Computed values

an O vacancy holding one H in amorphous In-Y oxide (In:Y = 5:1), charge -1, with H bonded to In at 2.06 Å, In at 2.16 Å, Y at 2.34 Å, and 2.53 Å from the nearest O / DFT-r2SCAN (remark: a learned potential made the glass; this method's wavenumbers just missed their lab check) / highest-frequency H vibrational mode (harmonic) 1089 1/cm / H Bader charge -0.56 e
interstitial H in amorphous In-Ti oxide (In:Ti = 5:1), charge -1, with H bonded to In at 1.84 Å, In at 1.88 Å, and 2.60 Å from the nearest O / DFT-r2SCAN (remark: a learned potential made the glass; this method's wavenumbers just missed their lab check) / highest-frequency H vibrational mode (harmonic) 1779 1/cm / H Bader charge -0.45 e
a-In-Ge-O (In:Ge = 5:1) containing an H_i defect, charge -1, with H bonded to In at 1.70 Å, and 2.52 Å from the nearest O / DFT-r2SCAN (remark: a learned potential made the glass; this method's wavenumbers just missed their lab check) / highest-frequency H vibrational mode (harmonic) 1832 1/cm / H Bader charge -0.34 e
an O vacancy holding one H in amorphous In-Sn oxide (In:Sn = 5:1), charge +1, with H bonded to In at 1.88 Å, Sn at 1.98 Å, and 2.46 Å from the nearest O / DFT-r2SCAN (remark: a learned potential made the glass; this method's wavenumbers just missed their lab check) / highest-frequency H vibrational mode (harmonic) 1406 1/cm / H Bader charge -0.48 e
a-In-Sb-O (In:Sb = 5:1) containing an H_i defect, charge -1, with H bonded to In at 1.84 Å, In at 1.90 Å, and 2.45 Å from the nearest O / DFT-r2SCAN (remark: a learned potential made the glass; this method's wavenumbers just missed their lab check) / highest-frequency H vibrational mode (harmonic) 1639 1/cm / H Bader charge -0.42 e
interstitial H in amorphous In-W oxide (In:W = 14:1), charge -1, with H bonded to In at 1.72 Å, In at 2.43 Å, and 2.18 Å from the nearest O / DFT-r2SCAN (remark: a learned potential made the glass; this method's wavenumbers just missed their lab check) / highest-frequency H vibrational mode (harmonic) 1765 1/cm / H Bader charge -0.30 e
V_OH defect (one H inside an O vacancy) in a-In-Hf-Zn-O with In:Hf:Zn = 3:1:2, charge -1, with H bonded to In at 1.85 Å, Zn at 2.14 Å, Hf at 2.16 Å, and 2.46 Å from the nearest O / DFT-r2SCAN (remark: a learned potential made the glass; this method's wavenumbers just missed their lab check) / highest-frequency H vibrational mode (harmonic) 1553 1/cm / H Bader charge -0.54 e
a-In-Si-O (In:Si = 14:1) containing an H_i defect, charge -1, with H bonded to In at 1.92 Å, In at 2.24 Å, and 2.48 Å from the nearest O / DFT-r2SCAN (remark: a learned potential made the glass; this method's wavenumbers just missed their lab check) / highest-frequency H vibrational mode (harmonic) 1257 1/cm / H Bader charge -0.48 e
a-In-Sc-O (In:Sc = 5:1) containing an H_i defect, charge -1, with H bonded to In at 1.80 Å, In at 2.34 Å, and 2.68 Å from the nearest O / DFT-r2SCAN (remark: a learned potential made the glass; this method's wavenumbers just missed their lab check) / highest-frequency H vibrational mode (harmonic) 1515 1/cm / H Bader charge -0.42 e
H_i in a-InGaSnZnO (In:Ga:Sn:Zn = 2:1:1:2), charge -1, with H bonded to Sn at 1.76 Å, Zn at 1.92 Å, and 2.33 Å from the nearest O / DFT-r2SCAN (remark: a learned potential made the glass; this method's wavenumbers just missed their lab check) / highest-frequency H vibrational mode (harmonic) 1788 1/cm / H Bader charge -0.44 e